## ZnSc2O4 (Fd-3m), +1% biaxial strain in the (001) plane
PBEsol results
energy relative to the unstrained cell: 1.719 meV/atom
mean in-plane stress, positive in tension: 2.349 GPa

## rutile SnO₂, biaxially strained by +2% in the (001) plane
SCAN results
energy relative to the unstrained cell: 9.022 meV/atom
mean in-plane stress, positive in tension: 6.124 GPa

## C2 N2 Nb3 Ta1 (Pmm2, #25), biaxially strained by -0.75% in the (100) plane
MACE-MPA-0 (machine-learned potential) results
energy relative to the unstrained cell: 2.221 meV/atom
mean in-plane stress, positive in tension: -4.309 GPa

## titanium platinum silicide (TiPtSi) (F-43m, #216), biaxially strained by -1.6% in the (001) plane
PW91 results
energy relative to the unstrained cell: 5.791 meV/atom
mean in-plane stress, positive in tension: -3.187 GPa

## Hg5 S2 Se2 Te1 (Imm2, #44), shear strain of +1.5% between the [010] and [100] directions
Stillinger-Weber (force field) results
energy relative to the unstrained cell: 0.287 meV/atom
shear stress: 0.219 GPa

## gold cadmium zirconium selenide (Au₆CdZrSe₆) (R3, #146), biaxially strained by +1.5% in the (0001) plane
PBEsol results
energy relative to the unstrained cell: 0.711 meV/atom
mean in-plane stress, positive in tension: 0.385 GPa

## As1 Nb4 P3 (C2, #5), biaxially strained by +1.5% in the (001) plane
PBE results
energy relative to the unstrained cell: 8.748 meV/atom
mean in-plane stress, positive in tension: 5.748 GPa

## W (Im-3m), +1% biaxial strain in the (001) plane
spline MEAM (force field) results
energy relative to the unstrained cell: 5.564 meV/atom
mean in-plane stress, positive in tension: 5.396 GPa

## palladium nickel boride (Pd₂NiB₃) (Cmcm, #63), [010] axis strained by +3%, remaining dimensions unchanged
CHGNet 0.3.0 (machine-learned potential) results
energy relative to the unstrained cell: 6.784 meV/atom
uniaxial stress, positive in tension: 7.102 GPa

## Mo1 Re1 S2 Te2 (Imm2, #44), +2% biaxial strain in (001), no Poisson relaxation
PBEsol results
energy relative to the unstrained cell: 7.537 meV/atom
mean in-plane stress, positive in tension: 2.742 GPa

## barium tin titanium oxide (Ba₂SnTiO₆) (Amm2, #38), +1% strain applied along the [001] axis
rigid-ion Morse (force field) results
remark: doubtful
energy relative to the unstrained cell: 0.973 meV/atom
uniaxial stress, positive in tension: 2.307 GPa

## C1 Si1 (P-6m2, #187), [1-100] axis strained by +2%, remaining dimensions unchanged
GFN1-xTB (tight binding) results
energy relative to the unstrained cell: 8.263 meV/atom
uniaxial stress, positive in tension: 8.183 GPa

## Zn₂Al₅ intermetallic (C2/m, #12), +3% biaxial strain in (001), no Poisson relaxation
PBE results
remark: doubtful
energy relative to the unstrained cell: 13.73 meV/atom

## Ge3 Si1 (P-4m2, #115), +1.5% strain applied along the [100] axis
PET-OMat-S (machine-learned potential) results
energy relative to the unstrained cell: 1.841 meV/atom
uniaxial stress, positive in tension: 1.701 GPa

## CuPt-ordered In₂PAs, biaxially strained by +3% in the (0001) plane
PET-OMAD-S+D3(BJ) (machine-learned potential) results
energy relative to the unstrained cell: 18.37 meV/atom
mean in-plane stress, positive in tension: 3.561 GPa

## europium zinc aluminum phosphide (EuZnAlP₂) (P2₁/m, #11), [010] axis strained by +2.25%, remaining dimensions unchanged
SevenNet-0 (machine-learned potential) results
energy relative to the unstrained cell: 3.426 meV/atom
uniaxial stress, positive in tension: 2.372 GPa

## Sn2Si3Ge5 (Imm2), +3% uniaxial strain along [010]
LDA results
energy relative to the unstrained cell: 7.940 meV/atom
uniaxial stress, positive in tension: 3.619 GPa

## SrScCu₁₀ intermetallic (P6/mmm, #191), +1.5% strain applied along the [0001] axis
PET-OMat-S (machine-learned potential) results
energy relative to the unstrained cell: 1.289 meV/atom
uniaxial stress, positive in tension: 1.864 GPa

## B-Ta₂O₅, biaxially strained by +2.4% in the (001) plane
r2SCAN results
remark: doubtful
energy relative to the unstrained cell: 11.57 meV/atom

## tungsten molybdenum nitride (WMoN₂) (P6₃/mmc, #194), +2% strain applied along the [1-100] axis
PBEsol results
remark: doubtful
energy relative to the unstrained cell: 5.738 meV/atom

## AuCu3-type ScIn₃, biaxially strained by -1% in the (111) plane
r2SCAN results
energy relative to the unstrained cell: 1.826 meV/atom
mean in-plane stress, positive in tension: -1.197 GPa

## indium gallium phosphide (InGaP₂) (P3m1, #156), shear strain of +4.5% between the [11-20] and [1-100] directions
PBE results
energy relative to the unstrained cell: 5.356 meV/atom
shear stress: 1.686 GPa

## gallium aluminum antimonide (Ga₃AlSb₄) (P3m1, #156), shear strain of +2.25% between the [1-100] and [11-20] directions
PBE results
energy relative to the unstrained cell: 1.180 meV/atom
shear stress: 0.611 GPa

## Hf1 Mg2 O6 Si1 (R3, #146), [0001] axis strained by +2.4%, remaining dimensions unchanged
PET-OMat-S (machine-learned potential) results
energy relative to the unstrained cell: 4.630 meV/atom
uniaxial stress, positive in tension: 5.725 GPa